compound & system & functional & remark & result \\
\hline
aqueous oxidation of the Si-Sb bond of SiH2(OH)-SbH2 (a cluster model of antimony-doped silicon) by H2O2 with HCl & 3 further explicit waters, etchant at 1 mol/L, its parts already together, multistep oxidation & r2SCAN-D4/SMD//B3LYP-D4 & this method missed its lab check & free energy of the pre-reaction complex with respect to the isolated reactants at 25 °C 15.8 kJ mol⁻¹; ΔG‡(TS1) vs. separated reactants (Si–O formation + H transfer, 25 °C) 55.6 kJ mol⁻¹; Gibbs energy of the addition intermediate at 25 °C measured from the isolated reactants 45.9 kJ mol⁻¹; relative Gibbs energy of transition state 2 (separated reactants = 0), Sb–O formation with Si–Sb and O–O cleavage and 3 H transfers, 25 °C 45.5 kJ mol⁻¹; Gibbs energy ΔG of the post-reactive complex relative to the reactants at infinite separation (25 °C) -438.1 kJ mol⁻¹ \\
reaction of HF with MoO2(OH)–OMoO2OH (model compound for MoO3) that cleaves the Mo–O linkage in aqueous solution & 3 further explicit waters, etchant at 1 mol/L, a path on which the metal first binds the new group & r2SCAN-D4/SMD//B3LYP-D4 & this method missed its lab check; includes the metal's uptake of water; the metal may hold too few waters; forms with a further bridge, which can be much lower, were left out & free energy of the pre-reaction complex with respect to the isolated reactants at 25 °C 6.4 kJ mol⁻¹; ΔG‡(TS1) vs. separated reactants (Mo–F formation + H transfer, 25 °C) 19.5 kJ mol⁻¹; ΔG(separated reactants → TS2) for Mo–O bond cleavage with transfer of hydrogen at 25 °C -1.7 kJ mol⁻¹; Gibbs energy ΔG of the post-reactive complex relative to the reactants at infinite separation (25 °C) -0.6 kJ mol⁻¹ \\
aqueous-phase scission of the silicon–oxygen bond in Si(OH)2F-OSiH3 (a molecular model for SiO2) by the F⁻ ion & 1 further explicit water, etchant at 1 mol/L, associative path & r2SCAN-D4/SMD//B3LYP-D4 & this method missed its lab check; with so few waters the separated reactants lie too high, so the etchant seems too reactive & free energy of the pre-reaction complex with respect to the isolated reactants at 25 °C -34.9 kJ mol⁻¹; first transition-state free energy referenced to the reactants at infinite separation (silicon–fluorine bond formation, 25 °C) -15.7 kJ mol⁻¹; Gibbs energy of the addition intermediate at 25 °C measured from the isolated reactants -43.8 kJ mol⁻¹; ΔG(separated reactants → TS2) for Si–O bond cleavage with transfer of hydrogen at 25 °C 10.2 kJ mol⁻¹; Gibbs energy ΔG of the post-reactive complex relative to the reactants at infinite separation (25 °C) -34.7 kJ mol⁻¹ \\
rupture of the Si–O linkage of Si(OH)2F-OH by H3PO4 acting together with H3O⁺ in water & 3 further explicit waters, etchant at 1 mol/L, its parts already together, associative path & LC-ωPBE-D3(BJ)/SMD//B3LYP-D4 & this method missed its lab check & free energy of the pre-reaction complex with respect to the isolated reactants at 25 °C 22.0 kJ mol⁻¹; first transition-state free energy referenced to the reactants at infinite separation (silicon–oxygen bond formation, 25 °C) 49.4 kJ mol⁻¹; Gibbs free energy of the first intermediate (adduct) relative to the separated reactants at 25 °C 33.7 kJ mol⁻¹; G_rel of the 2nd TS (H transfer, 25 °C, reference: reactants at infinite separation) 41.8 kJ mol⁻¹; Gibbs free energy of the second intermediate (adduct) relative to the separated reactants at 25 °C 31.0 kJ mol⁻¹; Gibbs energy ΔG at 25 °C of the third intermediate (an adduct) referenced to infinitely separated reactants 27.4 kJ mol⁻¹ \\
the aqueous cleavage of the Si-Ge bond of SiH2(OH)-GeH3 (a cluster model of SiGe) by acid hydrolysis with H3O⁺ & 3 further explicit waters, etchant at 1 mol/L, direct path with no adduct & LC-ωPBE-D3(BJ)/SMD//B3LYP-D4 & this method missed its lab check; probably too high, as the hydronium must stay beside the bond & free energy of the pre-reaction complex with respect to the isolated reactants at 25 °C 31.5 kJ mol⁻¹; Gibbs free energy of the first transition state (Si–O formation, Si–Ge cleavage and H transfer) relative to the separated reactants at 25 °C 149.2 kJ mol⁻¹; relative free energy of the post-cleavage intermediate carrying a new group on its center (25 °C, sum of isolated reactants set to zero) 133.6 kJ mol⁻¹; Gibbs energy ΔG of the post-reactive complex relative to the reactants at infinite separation (25 °C) -43.3 kJ mol⁻¹ \\
NH3-assisted H2O2 oxidation of the Si-Si bond of the Si model cluster Si(SiH3)3-SiH3 in aqueous solution & 3 further explicit waters, etchant at 1 mol/L, its parts already together, multistep oxidation & PBE0-D3(BJ)/SMD//B3LYP-D4 & this method missed its lab check & free energy of the pre-reaction complex with respect to the isolated reactants at 25 °C 26.3 kJ mol⁻¹; Gibbs energy change on forming the intermediate (bond not yet broken) from the isolated reactants at 25 °C 55.6 kJ mol⁻¹; ΔG(isolated reactants → TS2) at 25 °C (Si-O forms while Si-Si and O-O break in TS2) 68.6 kJ mol⁻¹; Gibbs energy ΔG of the post-reactive complex relative to the reactants at infinite separation (25 °C) -424.2 kJ mol⁻¹ \\
Si cluster model Si(SiH3)(OH)2-H undergoing Si-H oxidation by H2SO5 in water & 3 further explicit waters, etchant at 1 mol/L, its parts already together, multistep oxidation & LC-ωPBE-D3(BJ)/SMD//B3LYP-D4 & this method missed its lab check & free energy of the pre-reaction complex with respect to the isolated reactants at 25 °C 17.0 kJ mol⁻¹; ΔG‡(TS1) vs. separated reactants (Si–O formation + H transfer, 25 °C) 57.5 kJ mol⁻¹; Gibbs energy of the addition intermediate at 25 °C measured from the isolated reactants 43.1 kJ mol⁻¹; free energy of the second transition state with respect to the isolated reactants, H–O bond making, Si–H bond breaking, O–O bond breaking and 2 H transfers, 25 °C 107.8 kJ mol⁻¹; Gibbs energy ΔG of the post-reactive complex relative to the reactants at infinite separation (25 °C) -452.4 kJ mol⁻¹ \\
reaction of HF with SiF3–OSiH3 (model compound for SiO2) that cleaves the Si–O linkage in aqueous solution & no further explicit waters, etchant at 1 mol/L, associative path & r2SCAN-D4/SMD//B3LYP-D4 & this method missed its lab check & free energy of the pre-reaction complex with respect to the isolated reactants at 25 °C 12.2 kJ mol⁻¹; ΔG‡(TS1) vs. separated reactants (Si–F formation + H transfer, 25 °C) 92.6 kJ mol⁻¹; Gibbs energy of the addition intermediate at 25 °C measured from the isolated reactants 13.3 kJ mol⁻¹; Gibbs energy ΔG of the post-reactive complex relative to the reactants at infinite separation (25 °C) 12.6 kJ mol⁻¹ \\
SiF3-H Si-H oxidation by H2O2 with HF, aqueous & 3 further explicit waters, etchant at 1 mol/L, its parts already together, multistep oxidation & DLPNO-CCSD(T)/CBS//B3LYP-D4 plus ωB97M-V/SMD solvation & this method missed its lab check & free energy of the pre-reaction complex with respect to the isolated reactants at 25 °C 29.0 kJ mol⁻¹; ΔG‡(TS1) vs. separated reactants (Si–O formation + H transfer, 25 °C) 41.8 kJ mol⁻¹; Gibbs energy of the addition intermediate at 25 °C measured from the isolated reactants 33.9 kJ mol⁻¹; relative free energy ΔG of transition state 2 (H–O formation with rupture of Si–H and O–O) at 25 °C with the separated reactants taken as zero 81.5 kJ mol⁻¹; Gibbs energy ΔG of the post-reactive complex relative to the reactants at infinite separation (25 °C) -484.5 kJ mol⁻¹ \\
the aqueous cleavage of the Ge-O bond of Ge(OH)3-OGe(OH)3 (a cluster model of GeO2) by acid hydrolysis with H3O⁺ & 4 further explicit waters, etchant at 1 mol/L, associative path & PBE0-D3(BJ)/SMD//B3LYP-D4 & this method missed its lab check; probably too high, as the hydronium must stay beside the bond & free energy of the pre-reaction complex with respect to the isolated reactants at 25 °C 9.4 kJ mol⁻¹; first transition-state free energy referenced to the reactants at infinite separation (germanium–oxygen bond formation, 25 °C) 38.7 kJ mol⁻¹; Gibbs free energy of the first intermediate (adduct) relative to the separated reactants at 25 °C 31.9 kJ mol⁻¹; Gibbs free energy of the second intermediate (adduct) relative to the separated reactants at 25 °C 38.2 kJ mol⁻¹; Gibbs energy ΔG at 25 °C of the third intermediate (an adduct) referenced to infinitely separated reactants 42.7 kJ mol⁻¹; ΔG(TS4) vs. separated reactants (Ge–O cleavage, 25 °C) 44.3 kJ mol⁻¹ \\
aqueous-phase Si–H scission by OH⁻ in the SiH(SiH3)(OH)-H cluster model of Si & 3 further explicit waters, etchant at 1 mol/L, associative path & DLPNO-CCSD(T)/CBS//B3LYP-D4 plus ωB97M-V/SMD solvation & this method missed its lab check & free energy of the pre-reaction complex with respect to the isolated reactants at 25 °C -14.2 kJ mol⁻¹; first transition-state free energy referenced to the reactants at infinite separation (silicon–oxygen bond formation, 25 °C) 41.5 kJ mol⁻¹; Gibbs free energy of the first intermediate (adduct) relative to the separated reactants at 25 °C 18.3 kJ mol⁻¹; Gibbs energy at 25 °C of the second transition state, where the silicon–hydrogen bond breaks, referenced to infinitely separated reactants 46.4 kJ mol⁻¹; ΔG of the second intermediate vs. separated reactants (bond broken, new group bound to the center, 25 °C) 22.7 kJ mol⁻¹; Gibbs energy ΔG of the post-reactive complex relative to the reactants at infinite separation (25 °C) -85.4 kJ mol⁻¹ \\
reaction of H3PO4 with Ge(SiH3)3–OH (model compound for SiGe) that cleaves the Ge–O linkage in aqueous solution & 3 further explicit waters, etchant at 1 mol/L, direct path with no adduct & r2SCAN-D4/SMD//B3LYP-D4 & this method missed its lab check & free energy of the pre-reaction complex with respect to the isolated reactants at 25 °C 8.9 kJ mol⁻¹; activation free energy with respect to the isolated reactants at 25 °C (Ge–O scission with new Ge–O bond formation and 2 H transfers) 46.8 kJ mol⁻¹; Gibbs energy ΔG of the post-reactive complex relative to the reactants at infinite separation (25 °C) -3.1 kJ mol⁻¹ \\